With HSE06+BSE, we obtain for Al2HfO5 in C2/c a binding energy of the first direct exciton of 0.819 eV and a refractive index at λ = 589 nm from the Bethe–Salpeter equation of 1.974.
With GGA-PBEsol, we obtain for OSrTeZn in P63mc ((10-10) biaxial strain, ε = +0.75%) (remark: without LO-TO splitting) a top zone-centre optical mode of 566 cm^-1.